Calculated properties

| compound | space group | case | functional | remark | result |
|---|---|---|---|---|---|
| the aqueous cleavage of the Sn-O bond of Sn(OH)3-OIn(OH)2(H2O) (a cluster model of an oxide of In, Ga, Zn or Sn, such as IGZO or ITO) by H3PO4 | - | 3 further explicit waters, etchant at 1 mol/L, a second alternative to the lowest path found, a path on which the metal first binds the new group | ωB97M-V/SMD//B3LYP-D4 | this method missed its lab check; rough, as a constrained structure stands in for a saddle; the metal has fewer neighbors than in many solids, so may react far more easily than its film; the metal may hold too few waters; ωB97M-V's barriers on metals are below measured ones; forms with a further bridge, which can be much lower, were left out | Gibbs energy barrier at 25 °C (largest rise from the reactants or any minimum reached first) 63.8 kJ/mol |
| gallium nitride (GaN) | - | lithium-for-gallium substitution complexed with an oxygen-for-nitrogen substitution, charge +1, spin 1, about C1 symmetry, nucleus: Li with 1 O at 1.91 Å and 3 N at 1.94 to 2.31 Å, part of the defect, 2.23 Å from the atom with the most spin | PBEsol on HSE06 geometries | - | isotropic ⁷Li hyperfine coupling a -4.88 MHz; axial ⁷Li hyperfine coupling b (A∥ = a + 2b) -0.80 MHz; quadrupole coupling eQVzz/h of ⁷Li 0.20 MHz; net spin on the atom (in its Voronoi cell) 0.041 electrons |
| TaN(001)/a-Al₂O₃/TaN(001) (+4.8 O/nm²) | - | N atom (bonded to 6 Ta at 2.18 to 2.29 Å; 3.2 Å from the defect's centre; 4.4 Å into the electrode from the electrode's outer plane) at an N vacancy (4.4 Å into the electrode from the electrode's outer plane) in a stack | r²SCAN | one small model of the interface; the stack has a lower, rebuilt form | Bader charge of N (ground state) -1.83 e |
| bare cubic TaN(100), distorted | - | intact adsorbed SiH2(NHtBu)2, coverage 0.65 per nm² | r2SCAN on r2SCAN+rVV10 geometries | the thin slab distorts; the surface is metastable, as it has a lower form | work function with the adsorbate 2.42 eV |
| Sb_Si at the coincidence interface of Pnma NiSi(010) and WC-type TaN(0001) terminated by Ta | - | one solute atom per 1.42 nm², matched at 5:19 surface cells, rotated by 7.4°, TaN strained by 3.5% and -3% | RPBE | not checked against measurements; an idealized interface, with no sites tried inside the TaN | segregation energy from a substitutional site in bulk NiSi (negative if bound) (most stable site) -0.44 eV |
| lone Na ad-atom directly on TiN(100), with no layer in between | - | - | r2SCAN+rVV10 | the program warned about an electronic state | distance to the nearest N atom (at its lowest site) 2.46 Å; height above the clean surface's outermost atom (at its lowest site) 2.50 Å; Bader charge (at its lowest site) 0.49 e; magnitude of its Hirshfeld spin moment (at its lowest site) 0.34 μB |
| zinc-blende GaP | F-43m | N on P's site next to O on P's site, charge -1, atom: Ga with 1 O at 2.02 Å, 2 P at 2.43 to 2.46 Å and 1 Ga at 2.62 Å, 2.0 Å from the defect | PBEsol ΔSCF on r2SCAN geometries | such values missed their lab check, which had only other elements; one k-point can split like atoms by about 0.3 eV | core-level Ga 2p binding-energy shift (relative to the perfect crystal) -0.38 eV |
| thermal ALD of Pt on Pt(111) using Pt(CH₃)₂(CO)₂ and H₂O₂ | - | doses: 10 Pa for 2 s then 100 Pa for 10 s, with 5 s purges | a mean-field microkinetic model on r2SCAN+rVV10//rev-vdW-DF2 (worse than guessing on published processes) | this model missed its lab check; the model has no sink for the precursor's carbon, so any that stays limits growth; saturation is unsure, as dense layers rebuild the surface; self-limited growth, with solid C favoured | net Pt growth per cycle (100 °C) 6.2 atoms/nm² |
| H interstitial in 3:1:2 (In:Hf:Zn) amorphous In-Hf-Zn oxide | - | mean over sites | HSE06 + transition-state theory with r2SCAN prefactors | a learned potential made the glass; not checked against measurements; leaves out hops that are too fast for the theory, which lowers the mean | log10 of the lowest-barrier hop's rate per second (charge +1, the proton moves to another O, at 400 °C) 8.5 |
| amorphous InZnO_x (In/Zn = 2/1) | - | In atom (bonded to 5 O; 2.45 Å from the defect) at an O vacancy (charge 0; the missing O was bonded to 3 In and 1 Zn; nearest metals Zn at 1.8 Å, In at 1.8 Å, In at 2.5 Å, In at 2.7 Å and Zn at 3.8 Å) | r²SCAN | not checked against measurements; a learned potential made the glass; with the core hole its sign may differ | initial-state In 1s binding-energy shift (relative to its element's mean in the defect-free film) 0.26 eV; initial-state In 1s binding-energy shift (relative to the same atom without the defect) -0.19 eV |
| amorphous In-Ga-Zn-O (In:Ga:Zn = 10:1:1) | - | Zn atom (bonded to 4 O; 3.56 Å from the defect) at interstitial H (charge -1; as a hydroxyl; nearest metals In at 2.3 Å, Zn at 2.4 Å, In at 2.5 Å, In at 2.7 Å and In at 2.9 Å) | r²SCAN | such values missed their lab check; a learned potential made the glass; it may ionize in a larger cell; metals trap two of the electrons, and in HSE06 such forms are almost never as stable as charge +1; includes a lasting rearrangement of the glass | quadrupole coupling C_Q of ⁶⁷Zn 18.0 MHz; field-gradient asymmetry η 0.78 |
| otherwise H-terminated Ge(001)-(2×1) | - | reaction SiH2Cl2(g) → SiH2Cl* + Cl* (dissociative adsorption; SiH2Cl goes to the Ge atom and Cl to the Sn atom) at neighbouring atoms of two dimers in one row (bare Ge and bare Sn), 2.56 nm² cell | transition-state theory on r2SCAN+rVV10 | this method missed its lab check on barriers | log10 of the rate of crossing the barrier in s⁻¹ (from the gas at 1 Torr, per free site, 300 °C) 0.7; log10 of the rate of crossing the barrier in s⁻¹ (from the gas at 1 Torr, per free site, 400 °C) 0.8; log10 of the rate of crossing the barrier in s⁻¹ (from the gas at 1 Torr, per free site, 500 °C) 0.9; log10 of the rate constant of crossing the barrier in s⁻¹ (from the adsorbed state, 300 °C) 7.7; log10 of the rate constant of crossing the barrier in s⁻¹ (from the adsorbed state, 400 °C) 8.4; log10 of the rate constant of crossing the barrier in s⁻¹ (from the adsorbed state, 500 °C) 8.8 |
| aqueous reaction HF + H5FO9Si6 (SMILES F[Si]12O[SiH]3O[SiH]4O[SiH](O3)O[SiH](O[SiH](O4)O1)O2) → H6F2O9Si6 (SMILES O[SiH]1O[SiH]2O[SiH](O1)O[SiH]1O[SiH](O2)O[Si](F)(F)O1) | - | undissociated molecules at 1 mol/L in pure water, no explicit solvent | LC-ωPBE-D3(BJ)/SMD//B3LYP-D4 | checked against only a few measurements; the continuum hydrates HF too weakly | Gibbs energy of reaction at 25 °C -7.9 kJ/mol |
| ordered GeSe₀.₂₅S₀.₇₅ | P1̄, triclinic | carbon-for-germanium substitution, an ordered alloy, on the 2i site with 2 S + 1 Se neighbours at a mean 2.47 Å | DD-RSH-CAM | - | highest stable charge 2 e |
| wurtzite beryllium oxide | - | boron-for-beryllium substitution complexed with a hydrogen interstitial, charge -4, C1 symmetry, local vibrational mode: the highest of 2, mainly a stretch of B-H | r²SCAN | the structure may be metastable in r2SCAN | isotope shift of the harmonic wavenumber (D in place of the defect's H) -769.3 cm-1; harmonic H/D wavenumber ratio (D in place of the defect's H) 1.363; isotope shift of the harmonic wavenumber (¹⁰B in place of ¹¹B at the defect's B) 10.0 cm-1 |
| α-Al₂O₃(11̄02) hydroxylated to 4.1 terminal OH and 4.1 bridging OH per nm² | - | etch step *Al + *OH + HF(g) + HF(g) → *Al-F + HF(g) + H2O(g) (HF turning OH into H2O, with a second HF as the proton's relay), 1.22 nm² cell | transition-state theory on RPBE//r2SCAN+rVV10 | not checked against measurements; a higher saddle may lie on the way; a lower path may exist; the products lie above the transition state; the saddle covers only a later part of the step | log10 of the rate constant of crossing the barrier in s⁻¹ (from the start of the path, 25 °C) 5.1; log10 of the rate constant of crossing the barrier in s⁻¹ (from the start of the path, 250 °C) 8.6; log10 of the rate constant of crossing the barrier in s⁻¹ (from the start of the path, 600 °C) 10.5 |
| W at the coincidence interface of Cu(111) with Ta-terminated trigonal Ta2N(0001) | - | one solute atom per 0.72 nm², matched at 13:9 surface cells, rotated by 13.9°, Ta2N strained by -1.2% and -1.2% | r²SCAN | this method missed its lab check; an idealized interface, with no sites tried inside the Ta2N; the conductor would break within itself first | Rice-Wang change in the work of separation per solute atom (negative if embrittling) (solute on the Ta2N fracture surface) 0.66 eV; change in the work of separation per area (solute on the Ta2N fracture surface) 0.15 J/m² |
| interfacial P at coincident Ir(111)/TiN(001) | - | one solute atom per 1.02 nm², matched at 16:11 surface cells, rotated by 4.3°, TiN strained by 3.6% and 0.3% | RPBE | not checked against measurements; an idealized interface, with no sites tried inside the TiN | segregation energy from a substitutional site in bulk Ir (negative if bound) (most stable site) -1.28 eV |
| Ti₂CN | I4₁/amd, tetragonal | V_Ti-mediated Ga_Ti diffusion, an ordered alloy | optB86b-vdW on r2SCAN geometries | not checked against measurements | solute-vacancy binding energy (positive if they attract) 0.07 eV |
| hydrolysis of the Ti–O bond in the TiO₂ cluster model Ti(OH)₃-OTi(OH)₃ by H2O in aqueous solution | - | 4 further explicit waters, in pure water, hydrolysis | ωB97M-V/C-PCM//B3LYP-D4 | this method missed its lab check; includes the metal's uptake of water; the metal may hold too few waters; forms with a further bridge, which can be much lower, were left out | Gibbs energy of the reactant complex relative to the separated reactants (25 °C) -10.7 kJ/mol; Gibbs energy of the transition state relative to the separated reactants (Ti-O breaks, 25 °C) 40.0 kJ/mol; Gibbs energy of the product complex relative to the separated reactants (25 °C) 31.4 kJ/mol |
| tantalum (Ta) | Im3̄m, cubic | ruthenium atoms randomly occupying tantalum lattice sites, 12.0 per 100 lattice sites | GGA-PBEsol | - | density 16.8 g/cm³; volume change from the perfect crystal with as many sites (uncertain by 0.5 points or more) -3.5 % |
| CoSi | P213 | free-standing 0.76 nm thick (111) film, 12 atomic layers, unlike faces with the top one Co-terminated and cut 0.71 Å above the next Si layer, with 3 O atoms/nm² adsorbed in an ordered layer on the top face, 300 K, current along [1-21] | RPBE on rescaled r2SCAN geometries | not checked against measurements; functionals differ widely on its moments | ballistic conductance per width 1.80 G₀/nm; ballistic conductance per cross-sectional area 0.181 ×10¹⁵ S/m²; ratio to the bulk's ballistic conductance per area 2.38; ratio to the bulk's conductivity (at the same constant relaxation time) 1.77; share of the ballistic conductance in the majority spin channel 49 %; ratio to the clean film's ballistic conductance (along the same crystal direction) 0.680 |
| silicon (Si) | - | substitutional gold atom complexed with a substitutional gallium atom, charge +1, spin 1/2, about Cs symmetry, nucleus: Ga with 3 Si at 2.39 to 2.40 Å and 1 Au at 2.64 Å, part of the defect, 4.08 Å from the atom with the most spin | PBEsol on HSE06 geometries | the isotropic part lacks core polarization | isotropic ⁶⁹Ga hyperfine coupling a -16.3 MHz; axial ⁶⁹Ga hyperfine coupling b (A∥ = a + 2b) 6.13 MHz |
| isolated Sn(ads) at step B (triangular microfacet) of Zn(0001) | - | - | RPBE | the same calculation in r2SCAN+rVV10 missed its lab check on barriers | hopping barrier along the step's foot 0.169 eV; barrier for descending the step by a hop, from its upper edge 0.681 eV; barrier for descending the step by exchange, from its upper edge 0.319 eV |
| α-cristobalite SiO2(101) with 4.9 single silanols per nm² | - | band of the Zn-O stretch of O bonded to Hf and Zn (mixed with the bend of OH bonded to Hf and Si; the lower in wavenumber of 2 such; one mode per cell) at the reacting site after the step Hf-O-H* + ZnEt2 → Hf-O-ZnEt* + C2H6 (earlier: HfCl4 binds at O-H and loses Cl as HCl, then H2O replaces the grafted group's Cl with OH, releasing HCl (three times)), 1.6 nm² cell | GGA-PBEsol | not checked against measurements; another conformer than in r2SCAN+rVV10; the product may have lower forms; less sure, as it couples to atoms that were held | infrared intensity (per cell, field normal to the surface) 71 km/mol |
| the reaction Al(CH3CH(CH2)CH3)(Cp)* → Al(Cp)* + CH3CH(CH2)CH3* on Al-terminated NiAl(100) | - | - | rev-vdW-DF2 | - | Al-C distance in the transition state (breaking bond) 3.60 Å; magnitude of the transition state's imaginary frequency (rigid slab) 56 cm-1; net Bader charge on the adsorbate in the transition state -3.32 e; zero-point correction to the forward barrier -0.03 eV |
| amorphous Ga-Zn oxide (Ga:Zn = 2:1) | - | O atom (bonded to 2 Ga and 1 Zn at 1.80 to 1.97 Å), defect-free, quenched sample 7 | r2SCAN with semicore states | such values missed their lab check; a learned potential made the glass | quadrupole coupling C_Q of ¹⁷O 4.97 MHz |
| SrRuO₃/t-PbTiO₃ (P4mm)/SrRuO₃ (001) junction with RuO₂-terminated electrodes at zero bias (short circuit) | - | 17 cation planes thick, ending in PbO, cubic perovskite SrRuO3 strained to fit the film, abrupt single-domain model, with La in place of all the outermost cations at its top interface, polarized away from the top interface, reached by spontaneous reversal from the opposite polarity, planes counted from the interface that the polarization points away from | r2SCAN+rVV10 | not checked against measurements | out-of-plane polar cation-anion offset in cation plane 7 0.38 Å; out-of-plane polar cation-anion offset in cation plane 8 0.29 Å; out-of-plane polar cation-anion offset in cation plane 9 0.38 Å; out-of-plane polar cation-anion offset in cation plane 10 0.29 Å; out-of-plane polar cation-anion offset in cation plane 11 0.38 Å; out-of-plane polar cation-anion offset in cation plane 12 0.29 Å |
| amorphous GaZnO_x (Ga/Zn = 5/1) | - | O atom (bonded to 2 Ga and 2 Zn at 1.82 to 2.29 Å), defect-free, quenched sample 3 | LAK on r2SCAN geometries | such values missed their lab check; a learned potential made the glass; the sign means little, as η is near 1 | quadrupole coupling C_Q of ¹⁷O 3.24 MHz |
| hydroxylated m-HfO₂(1̄11) with 2.3 terminal and 2.3 bridging OH per nm² | - | reaction O-H* + BBr3 → O-BBr2* + HBr (first ligand exchange), 1.31 nm² cell | r2SCAN+rVV10 | this method missed its lab check on barriers; a higher saddle may lie on the way; a lower path may exist; the path ends above the lowest product, and the step's own rise may be far lower; the products lie above the transition state; the saddle covers only a later part of the step | overall barrier (largest rise from any state to a later one, desorption included) 1.69 eV |
| ordered Hf₀.₅Zr₀.₅O₂ | Pc, monoclinic | scandium-for-hafnium substitution complexed with a tungsten-for-hafnium substitution, polar orthorhombic phase, Hf and Zr in alternate (001) planes, charge 0, spin 1/2, about C1 symmetry, nucleus: Zr with 7 O at 2.03 to 2.27 Å, 3.41 Å from the atom with the most spin | DD-PBE0 on HSE06 geometries | hardly checked against measurements for such a metal; the isotropic part lacks core polarization | axial ⁹¹Zr hyperfine coupling b (A∥ = a + 2b) -0.75 MHz |
| amorphous GaZnO_x (Ga/Zn = 1/2) | - | O atom (bonded to 2 Ga and 1 Zn; 2.78 Å from the defect) at an O vacancy holding two H (charge 0; as two H on metals; the missing O was bonded to 2 Ga and 1 Zn; nearest metals Zn at 1.7 Å, Ga at 2.3 Å, Ga at 2.3 Å, Zn at 3.4 Å and Ga at 3.4 Å) | HSE06 on r2SCAN geometries | such values missed their lab check; a learned potential made the glass | quadrupole coupling C_Q of ¹⁷O 5.15 MHz |